First-principles data

| compound | space group | case | functional | remark | defect formation energy [eV] |
|---|---|---|---|---|---|
| Sc2ZrAl6 | P6/mmm | neutral Al-on-Sc antisite, 54-atom host supercell, chemical potentials taken from the elemental phases | MS-B86bl | doubtful: it includes the strain energy of another functional's geometry | 1.72 |
| LaRhPd2Al4 | R-3m | neutral La vacancy, 32-atom host supercell, chemical potentials taken from the elemental phases | SG4 | doubtful: it includes the strain energy of another functional's geometry | 3.79 |
| NbAu2Zn3 | P4/mmm | neutral Zn vacancy (next to 8 Au and 4 Zn), 24-atom cell, from the pure elements | hybrid DFT (HSE06) | doubtful: it includes the strain energy of another functional's geometry | 0.77 |
| Zr2Ta2WC5 | C2/m | neutral interstitial H, 30-atom host supercell, chemical potentials taken from the elemental phases | DFT (r2SCAN) | - | 1.59 |
| TaNb6 | I4/mmm | neutral Ta-on-Nb antisite (site 2 of 3), 35-atom cell, Ta-rich growth conditions | DFT (r2SCAN) | - | 0.00 |
| trigonal BaSi2 | P-3m1 | neutral Ba-on-Si antisite, 54-atom cell, Si-rich | DFT-PBEsol | - | 4.09 |
| FePd7 | Fm-3m | neutral Fe-on-Pd antisite (next to 12 Pd), 32-atom cell, Fe-rich growth conditions | DFT-PBEsol | - | -0.67 |
| HfZr3Se8 | R-3m | neutral Zr interstitial, 24-atom cell, from the pure elements | rVV10 | - | -1.40 |
| Au5Ag4Zn4 | P-1 | neutral Au-on-Ag antisite, 26-atom host supercell, chemical potentials taken from the elemental phases | DFT (LDA) | doubtful: it includes the strain energy of another functional's geometry | -0.18 |
| Ba2Zn4Ga3Si | P-4m2 | neutral Zn vacancy (site 3 of 3), 30-atom cell, from the pure elements | MACE-MPA-0 (machine-learned potential) | - | 0.85 |
| Sn3Te4 | R-3m | neutral Te-on-Sn antisite (site 2 of 2), 28-atom cell, Sn-rich growth conditions | rVV10 | doubtful | 1.12 |
| Rb5NaO2Te | P4/mmm | neutral Rb vacancy (14-fold site), 36-atom host supercell, chemical potentials taken from the elemental phases | N12 | doubtful: it includes the strain energy of another functional's geometry | 1.55 |
| O2I | P2_1/c | neutral O vacancy (site 4 of 4), 24-atom cell, O-rich growth conditions | r²SCAN+D3(BJ) | - | 1.21 |
| Si5C7 | Pm | neutral Si vacancy (site 4 of 5), 24-atom cell, Si-rich growth conditions | DFT (r2SCAN) | - | 3.01 |
| NiAgCu2Al6 | Cm | neutral Ag-on-Al antisite (site 3 of 6), 30-atom cell, from the pure elements | vdW-DF2 | doubtful: it includes the strain energy of another functional's geometry | 0.38 |
| cubic Hf3N4 | I-43d | neutral N vacancy, 28-atom cell, N-rich | DFT (r2SCAN) | doubtful | 3.94 |
| MnAl2 | Fddd | neutral interstitial C, 24-atom cell, Al-rich growth conditions | DFT (r2SCAN) | doubtful | 0.54 |
| MoMnNi14 | P4/mmm | neutral Mn-on-Ni antisite (site 5 of 5), 32-atom host supercell, chemical potentials taken from the elemental phases | DFT (r2SCAN) | - | -0.33 |
| HfMnIr2 | Fm-3m | neutral Hf vacancy, 32-atom cell, from the pure elements | DFT (r2SCAN) | - | 5.10 |
| Cr2Pd9Sb | P4/mmm | neutral Pd vacancy (site 2 of 4), 24-atom host supercell, chemical potentials taken from the elemental phases | MS-PBEl | doubtful: it includes the strain energy of another functional's geometry | 1.62 |
| SrW2O6 | C2/m | neutral W vacancy, 27-atom cell, from the pure elements | DFT (r2SCAN) | - | 0.09 |
| fcc iridium | Fm-3m | neutral Ir self-interstitial, 27-atom host supercell, chemical potentials taken from the elemental phases | GFN1-xTB (tight binding) | - | 4.90 |
| ScIn | P4/mmm | neutral Sc-on-In antisite, 32-atom cell, Sc-rich growth conditions | hybrid DFT (HSE06) | doubtful: it includes the strain energy of another functional's geometry | -0.04 |
| FrGaP | Immm | neutral Ga-on-P antisite, 30-atom host supercell, chemical potentials taken from the elemental phases | DFT (r2SCAN) | - | 1.66 |